Calculated properties

Formula; Symmetry; Functional; Result
BiSr₂SbS₅; Cmc2₁; r²SCAN+rVV10; "electric field gradient Vzz at Bi -16.5 ×10²¹ V/m²; (Vxx − Vyy)/Vzz at the Bi site 0.04; magnitude of the Bi quadrupole coupling constant 169 MHz; highest pure quadrupole resonance frequency of bismuth 28.1 MHz; electric field gradient Vzz at Sb -6.88 ×10²¹ V/m²; (Vxx − Vyy)/Vzz at the Sb site 0.91"
ScCaKCl₆; P3̄1c; r²SCAN+rVV10; "electric field gradient Vzz at K -0.104 ×10²¹ V/m²; (Vxx − Vyy)/Vzz at the K site 0.00; magnitude of the K quadrupole coupling constant 0.152 MHz; highest pure quadrupole resonance frequency of potassium 0.076 MHz; electric field gradient Vzz at Ca 0.82 ×10²¹ V/m²; (Vxx − Vyy)/Vzz at the Ca site 0.00"